Computed values

PBEsol run on Sc3GaN4 (P4/mmm) finished: volume = 11 Å³ per atom
PBEsol run on Pt₅Y (P6/mmm, no. 191) finished: volume = 18 Å³ per atom